Simulation summary

compound, space group, theory, shear modulus of elasticity [GPa], Young's modulus (Y) [GPa], Poisson's ratio σ, density ρ [g/cm³], bulk modulus under hydrostatic loading [GPa], universal anisotropy index A^U
cubic V₆PdPt, "Pm3̄, cubic", DFT (r2SCAN), 102, 260, 0.28, 9.14, 196, 0.40